With r2SCAN, we obtain for cubic AuVO₃ (space group Pm3̄m, no. 221) a density of 9.14 g/cm³, an energy above competing phases of 472 meV/atom, a cohesive energy of 4.61 eV/atom and a states at Fermi level of 0.22 per eV per atom.
Calculations on trigonal In₅S₆ (space group P3̄m1, no. 164) with r2SCAN yield an energy of formation of -0.70 eV/atom. When In5S6 (phase not stated) is measured, the formation enthalpy is -774.4 kJ/mol (298 K).
With r2SCAN, we obtain for the tetragonal Ag₂CdGeS₄(105) surface (space group I4̄2m, no. 121) a surface energy of 0.44 J/m2.
Calculations on monoclinic HgGeSe (space group P2₁/m, no. 11) (gap: HSE06) with an index that was given by hand (remark: with an index that was given by hand) yield a mask's difference in best focus between two pitches of 6.0 nm, a thickness for an optical density of 3 at 193 nm of 57 nm, a contrast of the mask's dense lines of 95.9 %, a film's refractive index n at 193 nm of 1.80 and a film's extinction coefficient k at 193 nm of 1.88.
With r2SCAN+rVV10, we obtain for rhombohedral KMoF₇ (space group R3, no. 146) a volume of 13.3 Å³/atom.
Calculations on the AuCu3-type ScIn₃(111) surface with r2SCAN yield a work function of 4.09 eV.
With r2SCAN+rVV10, we obtain for CuSbTe (space group C2/m) a density of 6.21 g/cm³, an energy above competing phases of 100 meV/atom, a cohesive energy of 3.12 eV/atom and a states at Fermi level of 0.093 per eV per atom.
Calculations on tetragonal magnesium antimonide (space group I4̄2d, no. 122) with HSE06 yield a calculated least direct gap of 1.69 eV.
Calculations on the triclinic Tl₂MgNiGaAl₉F₃₆(011) surface (space group P1̄, no. 2) with r2SCAN yield a surface energy of 0.87 J/m2.
With r2SCAN, we obtain for orthorhombic RbSc₂F₇ (space group Cmmm, no. 65) a lattice thermal conductivity along a at 300 K by the Boltzmann equation in r2SCAN of 3.06 W/(m K), a lattice thermal conductivity along b at 300 K by the Boltzmann equation in r2SCAN of 1.75 W/(m K), a lattice thermal conductivity along c at 300 K by the Boltzmann equation in r2SCAN of 3.40 W/(m K), a free path beyond which half of the heat is carried at 300 K by the Boltzmann equation in r2SCAN of 2.2 nm, a mean lattice thermal conductivity with one isotope of each element at 300 K by the Boltzmann equation in r2SCAN of 2.74 W/(m K) and a share of the heat-carrying phonons' scattering that is by four-phonon collisions at 300 K by the Boltzmann equation in r2SCAN of 17.7 %.
Calculations on CaEuB12O8N8 (space group C2) with HSE06 yield a calculated least direct gap of 2.55 eV, a density of 2.98 g/cm³ and an energy above competing phases of 24 meV/atom.
With r2SCAN+U+rVV10, we obtain for monoclinic V₂O₃F₂ (space group C2/m, no. 12) a calculated band gap of 0.69 eV.